Within harmonic transition-state theory on r2SCAN+rVV10//rev-vdW-DF2, the surface reaction CH3OH(ads) → CH2OH(ads) + H(ads) on Ru(0001) precovered with 1.9 ethylcyclopentadienyl groups per nm² (1.59 nm² cell) (remark: the same calculation in rev-vdW-DF2 missed its lab check on clean surfaces' barriers) is found to have a log10 of the forward rate constant in s⁻¹ (200 °C) of 5.7, a log10 of the forward rate constant in s⁻¹ (300 °C) of 6.6, a log10 of the forward rate constant in s⁻¹ (400 °C) of 7.3 and a log10 of the backward rate constant in s⁻¹ (300 °C, per site at unit coverages) of 3.2.
Within harmonic transition-state theory on optB88-vdW//rev-vdW-DF2, CH3C(CH2)(CH3)N(ads) → CH3C(CH2)CH3(ads) + N(ads) on the Mo(111) surface (remark: the same calculation in rev-vdW-DF2 missed its lab check on barriers) is found to have a log10 of the forward rate constant in s⁻¹ (200 °C) of 9.2, a log10 of the forward rate constant in s⁻¹ (300 °C) of 10.0, a log10 of the forward rate constant in s⁻¹ (400 °C) of 10.5 and a log10 of the backward rate constant in s⁻¹ (300 °C, per site at unit coverages) of 3.9.